Calculated properties

- Cr3GaHfSe8 (R3m), neutral Cr vacancy, 26-atom cell: r2SCAN+rVV10 net spin moment of the cell 12.02 μB, largest spin moment on one atom 2.994 μB
- P3Tc2 (C2/m), (100) facet, d_slab = 10.2 Å: DFT-PBEsol surface energy 1.40 J/m2
- ordered In0.4Ga0.6P0.8As0.2 (Cm), (010) facet, d_slab = 4.0 Å: DFT (r2SCAN) ionization energy 5.64 eV
- L10 IrNb, substitutional molybdenum on the iridium site (Mo_Ir), substitution level 1/16: r2SCAN+SOC (remark: doubtful: it includes the strain energy of another functional's geometry) substitution energy 1.83 eV
- Au6Ag5Cu (Immm), (001) surface, 12.1 Å film: DFT (r2SCAN) mean distance to the nearest neighbour 2.815 Å, distance between the film's outermost nuclei 10.30 Å, shortest distance between two atoms 2.763 Å
- CeH2O6P2 (P-3m1): TM theoretical band gap 1.42 eV
- Cu2CdGeTe4 (I-42m), Pt substituting for Cu, 1 in 8: MACE-MPA-0 (machine-learned potential) substitution energy 0.27 eV
- As3Ga7N2P2 (P1), neutral nitrogen on the phosphorus site (N_P) (site 1 of 2), 28-atom cell, μ_i = μ_i(pure element): DFT (r2SCAN) defect formation energy 0.74 eV
- AsBiSr3 (Pmmn): DFT (LDA) theoretical band gap 0.52 eV
- InS (R-3m), sheet, 3 layers: r2SCAN+D3(BJ) ionization energy 6.20 eV
- CdPbSe4Zn2 (I-4), substitutional lithium on the lead site (Li_Pb), substitution level 1/4: r2SCAN+rVV10 (remark: doubtful) net spin moment of the cell 0.111 μB, largest spin moment on one atom 0.065 μB
- PdPt2Se6 (P-31m), two-dimensional (2D) nanosheet, 1 ML: HSE06+BSE binding energy of the lowest direct exciton 0.530 eV, energy of the lowest bright exciton 1.353 eV
- Ga3PSb2 (R3), substitutional indium on the gallium site (In_Ga) (site 3 of 4), substitution level 1/24: hybrid DFT (HSE06) theoretical widest gap near the Fermi level 0.255 eV, theoretical gap between filled and empty levels 0.255 eV
- BaF6Re (R-3m), (11-20) facet, d_slab = 7.5 Å: HISS theoretical band gap 5.16 eV
- Bi2S2Se, neutral bismuth on the sulfur site (Bi_S) in a sheet, cell size N_atoms = 35: HISS theoretical widest gap near the Fermi level 1.053 eV, theoretical gap between filled and empty levels 0.296 eV, net spin moment of the cell 1 μB, largest spin moment on one atom 0.315 μB
- LaPd4Sr3 (P4/mmm), substitutional silver on the palladium site (Ag_Pd) (8-fold site), substitution level 1/16: optPBE-vdW density of states within about 0.4 eV of the Fermi level 0.401 states/eV per atom